Simulation summary

DFT-r2SCAN predicts that BaGa2MoS6 (Pc) has a crystal density of 3.70 g/cm3, an energy above the lowest-energy combination of other phases of 54 meV/atom and a cohesive energy per atom of 4.33 eV atom⁻¹.
DFT-r2SCAN predicts that cubic ruthenium ditelluride has a crystal density of 8.85 g/cm3, an energy above the lowest-energy combination of other phases of 11 meV/atom and a cohesive energy per atom of 4.00 eV atom⁻¹. In experiments on it, the density is 9.066 g/cm³ (pyrite).
DFT-r2SCAN gives Sr5Sn2Ge (Fmmm) a crystal density of 4.28 g/cm3, an energy above the lowest-energy combination of other phases of 9 meV/atom, a cohesive energy per atom of 3.16 eV atom⁻¹ and a density of states at the Fermi energy of 0.14 per eV per atom.
r²SCAN+rVV10 gives AgAuRu2Se5 (Pc) a crystal density of 8.77 g/cm3, an energy above the lowest-energy combination of other phases of 61 meV/atom, a cohesive energy per atom of 4.11 eV atom⁻¹ and a density of states at the Fermi energy of 0.06 per eV per atom.
r²SCAN+rVV10 predicts that Sc3RhO6 (Ia-3) has a crystal density of 4.81 g/cm3, an energy above the lowest-energy combination of other phases of 30 meV/atom and a cohesive energy per atom of 6.68 eV atom⁻¹.
r²SCAN+U predicts that Bi4Fe3O12 (I-43d) has a crystal density of 7.27 g/cm3 and an energy above the lowest-energy combination of other phases of 161 meV/atom.
DFT-r2SCAN predicts that Ca4PdO6 (R-3c) has a crystal density of 4.33 g/cm3, an energy above the lowest-energy combination of other phases of -2 meV/atom and a cohesive energy per atom of 5.22 eV atom⁻¹.
r²SCAN+rVV10 predicts that La4NiSb5 (P4/nmm) (spin-unpolarized) has a crystal density of 6.61 g/cm3, a cohesive energy per atom of 4.80 eV atom⁻¹ and a density of states at the Fermi energy of 0.21 per eV per atom.